DFT results

Crystal & Case & Method & Remark & Result \\
\hline
pristine (0001) facet of h-La₂O₃ & reaction LaCl3(PMe3)2* + 3 H* (on O) → La vacancy holding 3 H + LaCl3(PMe3)2(g) at a top La atom (originally bonded to 6 O), 1.20 nm² supercell & HSE06-D3(BJ)//r²SCAN+rVV10 & not checked against measurements; a state may be metastable; the last uptake includes an O atom's return to its site & energy change on desorption of the etch product 4.78 eV \\
the gas-phase silylation MoH2Cp2 + SiH2Cl2 → MoH(SiHCl2)Cp2 + H2 & - & PBE0-D3(BJ)//ωB97X-D3(BJ) & not checked against measurements & heat of reaction ΔH at 298 K -72.0 kJ mol⁻¹ \\
bare Co(0001) & reaction MoO2Cl2 → MoO2Cl* + Cl* at a full inhibitor layer of (dimethylamino)trimethylsilane (bound by SiMe3(NMe2) → SiC5H14N* + ½ H2; 2.0 per nm²), 1.47 nm² cell, gas at 10 Pa & transition-state theory on r²SCAN+rVV10 & not checked against measurements; from a constrained structure, not a true saddle; the product can fall back, so it assumes a further step that takes 1 s; with estimated vibrations & base-10 logarithm of the per-site net rate in s⁻¹ at 250 °C, assuming no competing reactions 2.4; base-10 logarithm of the per-site net rate in s⁻¹ at 400 °C, assuming no competing reactions 1.9; base-10 logarithm of the per-site net rate in s⁻¹ at 550 °C, assuming no competing reactions 1.5 \\
unsupported 6-cation-layer (001) slab cleaved from ferroelectric o-HfO₂ (Pca21) & [001] polar axis, 1×2 in-plane cell, 3 OH⁻ per 52 Å² cell bound to the positive side, each balanced by one H⁺ bound to the negative side & LDA on r²SCAN+rVV10 geometries & not checked against measurements; sensitive to the arrangement of H & difference in vacuum energy level, positively poled face minus negatively poled face 0.69 eV \\
elementary step SiCl₂I* + * → SiClI* + Cl* on tetragonal WSi₂(112) with Si termination & - & harmonic transition-state theory on RPBE//rev-vdW-DF2 & the saddle has no imaginary mode on a rigid slab & log10 k_fwd (s⁻¹) at 200 °C 8.1; log10 k_fwd (s⁻¹) at 300 °C 8.8; log10 k_fwd (s⁻¹) at 400 °C 9.4; log10(k_rev/s⁻¹) at 300 °C, per site at unit coverages 6.3 \\
gas-phase fragmentation [ReO₂(OH)]⁺ → [ReO₂]⁺ + OH & - & ωB97M-V//ωB97X-D3(BJ) & not checked against measurements; a ground state's spin is unsure & dissociation energy at 0 K 5.00 eV \\
unsupported 8-cation-layer (011) slab cleaved from ferroelectric o-ZrO₂ (Pca21) & bulk P along [001], NH₃ surface density of 3 per 38 Å² on each of the two faces & r²SCAN on r²SCAN+rVV10 geometries & not checked against measurements; includes the effect of the field from its faces' net charge; it may have no barrier to the lower form; only metastable & slab energy in excess of the bulk crystal and free NH₃ at 0 K, divided by the total area of both surfaces 0.507 J/m²; E_form from bulk monoclinic P21/c and free molecular NH₃ at 0 K 199.7 meV per cation \\
isolated system of one neutral indium atom and one neutral lutetium atom & lowest potential curve found, separated-atom asymptote set to zero & scalar-relativistic CCSD(T) & not checked against measurements & interatomic potential at 1 Å 257.2 eV; interatomic potential at 1.1 Å 166.8 eV; interatomic potential at 1.2 Å 110.4 eV; interatomic potential at 1.3 Å 74.06 eV; interatomic potential at 1.4 Å 50.08 eV; interatomic potential at 1.5 Å 34.01 eV \\